With r2SCAN+rVV10, we obtain for the (010) SrPtIn4 surface (#63) a surface energy of 0.98 J/m².

With r2SCAN, we obtain for the (11-2) Zr2Ni6Cu surface (#12) (spin polarisation off) a surface energy of 2.42 J/m².

Calculations on the (100) Y4MgCo surface (#216) with r2SCAN yield a surface energy of 1.07 J/m².

Calculations on the (10-1) HfZr2C2 surface (#15) with r2SCAN yield a surface energy of 1.81 J/m².